Simulation summary

With hybrid DFT (HSE06), we obtain for a (010)-oriented RbNa4I5 surface in C2/m, no. 12 (film thickness 6.9 Å) a calculated smallest direct gap of 3.899 eV.
Calculations on a sheet of Mg2Al2S3Te2 in P-3m1 (2 layers) with HSE06+D3 yield a calculated smallest direct gap of 3.722 eV.